* Mo2S3 (P2_1/m): r2SCAN-L ΔEf -0.80 eV per atom; vs expt.: formation enthalpy = -102 kcal/mol (298 K)
* SmAlO3 perovskite: revPBE stiffness matrix element C33 346 GPa, stiffness matrix element C44 128 GPa, stiffness matrix element C66 139 GPa